Calculated properties

## Sc4CSb2 (I4/mmm), neutral H interstitial, 35-atom cell, from the pure elements
r²SCAN results
formation energy: 0.29 eV

## Cu3 Mg1 Ni2 (C2/m), Pt_Cu, site fraction 1/18
HSE results
density of states within about 0.4 eV of the Fermi level: 0.418 states/eV per atom

## As1 In4 P1 Sb2 (Amm2)
GGA-PBEsol results
volume: 30.6 Å³/atom

## Cl6 Rb2 Re1 (Fm-3m), Va_Cl^{×}, 36-site supercell, all Δμ = 0 relative to the elemental phases
r²SCAN results
remark: not the ground state
formation energy: 2.97 eV

## AgCu2PS4 (Pmn21), Pd substituting for Cu, 25% Pd
r²SCAN results
lattice constant a: 7.673 Å
lattice constant b: 6.334 Å
lattice constant c: 6.169 Å
mean distance from the doped site to its 4 nearest neighbours: 2.471 Å
change in volume per atom: 1.308 %

## Al5PSb4 (I-4)
LDA results
hole mass (harmonic mean over directions): 0.227 m_e

## C2 N3 Nb4 V1 (P3m1), Fe_V, site fraction 1/4
GGA-PBEsol results
substitution energy: 1.67 eV

## Bi1 K2 Sc1 Te4 (P2/m), Pb_Bi, site fraction 1/4
HSE results
computed widest gap near the Fermi level: 1.986 eV